With r2SCAN ΔSCF, we obtain for Nb on Hf's site next to Sc on Hf's site in monoclinic HfO2 in P21/c (charge 0, atom: Sc with 7 O at 2.06 to 2.27 Å, part of the defect) (remark: such values missed their lab check, which had only other elements) a core-level Sc 2p binding-energy shift (relative to Sc on Hf's site at charge -1) of 0.33 eV, an initial-state part of the Sc 2p shift (relative to Sc on Hf's site at charge -1) of 0.35 eV and a final-state (screening) part of the Sc 2p shift (relative to Sc on Hf's site at charge -1) of -0.02 eV.

Calculations on As on Si's site next to Sc on Si's site in 4H-SiC in P63mc (4H polytype, charge 0, on the Si site with 4 C at 1.89 to 1.90 Å and the Si site with 4 C at 1.88 to 1.89 Å, atom: Sc with 4 C at 2.10 to 2.17 Å, part of the defect) with HSE06 ΔSCF on r2SCAN geometries (remark: such values missed their lab check, which had only other elements) yield a core-level Sc 2p binding-energy shift (relative to Sc on Si's site at charge -1) of 0.42 eV.